First-principles data

K2MnGeF6 (space group R-3), -2% biaxial strain in the (0001) plane
functional: GW (G₀W₀@HSE06)
calculated band gap: 5.8 eV

Ni6CoSi7 (space group P4/mmm)
functional: MACE-MPA-0 (machine-learned potential)
cell volume per atom: 11 Å³ per atom